Simulation summary

1. H–Si(110) (every top-layer Si singly H-terminated), (cyclopentadienyl)tris(dimethylamido)hafnium adsorbed, 1.25 nm² cell: HSE06-D3(BJ)//r2SCAN+rVV10 (remark: not checked against measurements) energy change on adsorption of the intact molecule (negative if bound) -0.73 eV
2. (101)-oriented α-cristobalite SiO2 with surface Si–H species at an areal density of 4.9 nm⁻², Mo(CO)6 adsorbed, 1.63 nm² cell: HSE06-D3(BJ)//r2SCAN+rVV10 (remark: not checked against measurements) energy change on adsorption of the intact molecule (negative if bound) -0.51 eV
3. bare (111) face of copper, bis(ethylcyclopentadienyl)ruthenium adsorbed on a full inhibitor layer of 1-hexene (bound by BuCHCH2 → C6H11* + ½ H2; 2.7 per nm²), 1.48 nm² cell: optB88-vdW//r2SCAN+rVV10 (remark: not checked against measurements) energy change on adsorption of the intact molecule (negative if bound) -1.10 eV
4. hydroxylated monoclinic ZrO2(-111) facet bearing 4.5 bridging OH groups per square nanometer, tricarbonyl(trimethylenemethane)ruthenium adsorbed on a full inhibitor layer of ethanol (bound by EtOH + OH* → C2H5O* + H2O; 4.5 per nm²), 1.33 nm² cell: optB88-vdW//r2SCAN+rVV10 (remark: not checked against measurements) energy change on adsorption of the intact molecule (negative if bound) -0.67 eV
5. a-HfO2 with an OH site density of 6.7 sites/nm², (cyclopentadienyl)tris(dimethylamido)hafnium adsorbed on a full inhibitor layer of trimethoxy(phenyl)silane (bound by SiPh(OMe)3 + H* → SiC8H11O2* + CH4O; 2.5 per nm²), less one molecule per cell,, 1.19 nm² cell: r2SCAN+rVV10 (remark: not checked against measurements; one patch of a glass that a learned potential made; the reference layer relaxed to a lower form) energy change on adsorption of the intact molecule (negative if bound) -1.10 eV
6. TiN(111) capped by 1 ML O in the next-layer N positions, with one in three O bearing H, (benzene)(1,3-cyclohexadiene)ruthenium adsorbed, 0.93 nm² cell: optB88-vdW//r2SCAN+rVV10 (remark: not checked against measurements) energy change on adsorption of the intact molecule (negative if bound) -1.05 eV
7. bare (110) face of molybdenum, tris(tert-butoxy)(hydroxy)silane adsorbed on a full inhibitor layer of butanethiol (bound by BuSH → C4H9S* + ½ H2; 5.9 per nm²), less one molecule per cell,, 1.54 nm² cell: rev-vdW-DF2//r2SCAN+rVV10 (remark: not checked against measurements) energy change on adsorption of the intact molecule (negative if bound) -0.69 eV
8. Ru(0001), with a quarter layer of O in hcp hollows (2×2), tricarbonyl(trimethylenemethane)ruthenium adsorbed on a full inhibitor layer of aniline (bound by aniline → C6H6N* + ½ H2; 4.0 per nm²), less one molecule per cell,, 1.76 nm² cell: optB88-vdW//r2SCAN+rVV10 (remark: not checked against measurements) energy change on adsorption of the intact molecule (negative if bound) -1.14 eV
9. bare (110) face of tungsten, (cyclopentadienyl)tris(dimethylamido)hafnium adsorbed on a full inhibitor layer of aniline (bound by aniline → C6H6N* + ½ H2; 2.7 per nm²), less one molecule per cell,, 1.48 nm² cell: optB88-vdW//r2SCAN+rVV10 (remark: not checked against measurements; its electronic state is in doubt) energy change on adsorption of the intact molecule (negative if bound) -1.27 eV
10. amorphous Si3N4, surface groups: 4.3 NH2/nm² + 4.3 NH/nm², H2O adsorbed on a full inhibitor layer of 2,2,6,6-tetramethyl-3,5-heptanedione (enol) (bound by Hthd + NH2* → C11H19O2* + NH3; 1.7 per nm²), 1.16 nm² cell: optB88-vdW//r2SCAN+rVV10 (remark: r2SCAN+rVV10 missed its lab check on layers' densities and losses; one patch of a glass that a learned potential made; the slab has a lower form) energy change on adsorption of the intact molecule (negative if bound) -0.35 eV
11. amorphous Al2O3 with 7.2 OH per nm², bis(acetylacetonato)dioxomolybdenum adsorbed on a full inhibitor layer of acetic acid (bound by AcOH + OH* → C2H3O2* + H2O; 5.4 per nm²), 1.11 nm² cell: HSE06-D3(BJ)//r2SCAN+rVV10 (remark: not checked against measurements; crowded by its periodic images; one patch of a glass that a learned potential made; the reference layer relaxed to a lower form; the slab has a lower form) energy change on adsorption of the intact molecule (negative if bound) -0.99 eV
12. (0001) surface of wurtzite CoO bearing 5.7 bridging OH groups per square nanometre, representing cobalt native oxide, H2 adsorbed on a full inhibitor layer of bis(dimethylamino)dimethylsilane (bound by SiMe2(NMe2)2 + H* → SiC4H12N* + C2H7N; 2.8 per nm²), 1.40 nm² cell: HSE06-D3(BJ)//r2SCAN+rVV10 (remark: r2SCAN+rVV10 missed its lab check on layers' densities and losses) energy change on adsorption of the intact molecule (negative if bound) -0.07 eV
13. model native oxide of W: a-WO3, 4.1 OH nm⁻², MoCl5 adsorbed on a full inhibitor layer of trimethoxy(propyl)silane (bound by Si(nPr)(OMe)3 + H* → SiC5H13O2* + CH4O; 2.0 per nm²), less one molecule per cell,, 1.46 nm² cell: HSE06-D3(BJ)//r2SCAN+rVV10 (remark: not checked against measurements; one patch of a glass that a learned potential made) energy change on adsorption of the intact molecule (negative if bound) -1.07 eV